1. SrCaTi2O6 (#31): r2SCAN+rVV10 mass per unit volume 4.62 g/cm³, E_hull (compound itself excluded from the hull) 14 meV per atom, atomization energy per atom 6.61 eV atom⁻¹
2. Cu3VTe3Se (R3m): r2SCAN meta-GGA electron effective mass m* 2.22 m0
3. ScZr2O5Br (#14): r2SCAN+D4 ε_s 18.9
4. TcAsS (#2): r2SCAN meta-GGA mean atomic volume 18.6 Å3/atom
5. Th2TcAl3 (R-3m): r2SCAN meta-GGA formation energy -0.44 eV atom⁻¹
6. NiHgIn4 (#65), wavelength: 633, thickness: 10: DFT (PBEsol) average C_abs/V of a small sphere in water (λ = 700–1350 nm) 2.4 μm² per μm³, average interband ε_2 from 800 to 2500 nm 68.4
7. Ba2SrWO6 (#225): r2SCAN meta-GGA mean atomic volume 16.0 Å3/atom
8. Cu3Si5P8 (#25): r2SCAN meta-GGA formation energy -0.25 eV atom⁻¹
9. CaCdN (P4/nmm): DFT (PBE) formation energy -0.41 eV atom⁻¹
10. AuI (Cmme): r2SCAN+rVV10 electron DOS mass 1.32 m0, effective electron mass m_n* in the direction of lowest mass 0.31 m0, electron effective mass in the heaviest direction 1.00 m0, splitting between the lowest and next conduction bands at the conduction band minimum 0.08 eV, hole density-of-states effective mass 0.46 m0, minimum eigenvalue of the hole effective-mass tensor 0.24 m0
11. CaGeP2S6 (#7): r2SCAN+rVV10 maximum electromechanical coupling coefficient k_t² 5.4 %, piezoelectric charge coefficient d_33 along the direction of its maximum 12.0 pC/N, maximum longitudinal piezoelectric stress coefficient 0.70 C/m², maximum e31,f 0.36 C/m², maximum piezoelectric voltage constant g_33 95.6 mV m/N, maximum energy harvesting figure of merit e31,f²/ε 1.1 GPa
12. BaCd (#221): anisotropic Eliashberg theory in r2SCAN r2SCAN superconducting critical temperature from the anisotropic Eliashberg equations 0.3 K
13. Cd4N2Te (#146): r2SCAN meta-GGA magnetic moment 0.00 μ_B/atom
14. TaVO5 (Cmcm): DFT-LDA magnetic moment 0.00 μ_B/atom
15. CuHgSi3As5 (#1): HSE06 hybrid DFT theoretical direct gap E_g^dir 1.09 eV
16. Sr2AgGaI (R3m): DFT (PBEsol) electrical resistivity at 300 K 45.9 micro-ohm cm